DFT results

Compound, System, Theory, Remark, Result
aluminum nitride, "scandium-on-aluminum substitution paired with a silicon-on-aluminum substitution, charge +1, atom: N with 1 Si at 1.75 Å, 2 Al at 1.91 to 1.93 Å and 1 Sc at 2.09 Å, 1.7 Å from the defect", r2SCAN ΔSCF, such values missed their lab check, core-level N 1s binding-energy shift (relative to the perfect crystal) 0.83 eV; initial-state part of the N 1s shift (relative to the perfect crystal) 0.91 eV; final-state (screening) part of the N 1s shift (relative to the perfect crystal) -0.08 eV
NH2/NH-terminated β-Si3N4(0001) with 6.0 NH2 nm⁻² and 6.0 NH nm⁻², "N atom (in a molecule with no bond to the surface; bonded to 2 C and Hf; accepting an H bond from N; one of 4 alike) of intact adsorbed Hf(NEtMe)4, coverage 0.67 per nm²", PBEsol ΔSCF on r2SCAN+rVV10 geometries, not checked against measurements, core-level N 1s binding-energy shift (relative to N bonded to 2 C and Hf in gaseous Hf(NEtMe)4) -0.68 eV